Computed values

WC predicts that In4Pb (No. 164) has an electronic DOS in a window of about ±0.2 eV centered on the Fermi energy of 0.442 states/eV per atom.

DFT (PBEsol) predicts that S3Ti2 (No. 148) (+3% strain along [11-20], no Poisson relaxation) has an electronic DOS in a window of about ±0.2 eV centered on the Fermi energy of 0.608 states/eV per atom, an E_strained − E_unstrained of 7.774 meV atom⁻¹ and a uniaxial stress σ (positive in tension) of 4.640 GPa.

WC predicts that CMoNTi (No. 123) (using the TiZrCN cell parameters) has an electronic DOS in a window of about ±0.2 eV centered on the Fermi energy of 0.627 states/eV per atom and an average electron speed at the Fermi level of 5.213 10⁵ m/s.

r2SCAN+SOC predicts that Ca3BeGe6 (Pm) has an electronic DOS in a window of about ±0.2 eV centered on the Fermi energy of 0.296 states/eV per atom.

rMS-RPBEl predicts that Li3Dy (Fm-3m) (remark: doubtful: the run may have ended in a false, metastable or unconverged electronic or spin state) has an electronic DOS in a window of about ±0.2 eV centered on the Fermi energy of 2.904 states/eV per atom, an average electron speed at the Fermi level of 1.635 10⁵ m/s, a DOS spin polarization near E_F of -62.42 % and a largest atomic spin magnetic moment of 4.475 Bohr magnetons.

hybrid DFT (HSE06) gives B3N (No. 65) an electronic DOS in a window of about ±0.2 eV centered on the Fermi energy of 0.095 states/eV per atom.

DFT (r2SCAN) predicts that Ag2S5Sb2Se (No. 8) has an electronic DOS in a window of about ±0.2 eV centered on the Fermi energy of 0.470 states/eV per atom.

r2SCAN+rVV10+SOC predicts that Cu4IrTi (No. 216) (+1.2% (001) biaxial strain) has an electronic DOS in a window of about ±0.2 eV centered on the Fermi energy of 0.781 states/eV per atom, an E_strained − E_unstrained of 3.763 meV atom⁻¹ and a mean in-plane stress (negative in compression) of 3.986 GPa.

HISS predicts that Nb2Ta3Mo4 (P-3m1) has an electronic DOS in a window of about ±0.2 eV centered on the Fermi energy of 0.704 states/eV per atom.

TM predicts that Ga5IrU (No. 123) (+1.5% strain along [100], no Poisson relaxation) has an electronic DOS in a window of about ±0.2 eV centered on the Fermi energy of 0.516 states/eV per atom.

PBEsol+SOC predicts that Cr3Fe (No. 223) (remark: doubtful) has an electronic DOS in a window of about ±0.2 eV centered on the Fermi energy of 1.629 states/eV per atom.

DFT (r2SCAN) gives Ti3GaC (Pm-3m) (+1.5% biaxial strain in the (001) plane) an electronic DOS in a window of about ±0.2 eV centered on the Fermi energy of 0.608 states/eV per atom, an E_strained − E_unstrained of 7.513 meV atom⁻¹ and a mean in-plane stress (negative in compression) of 5.428 GPa.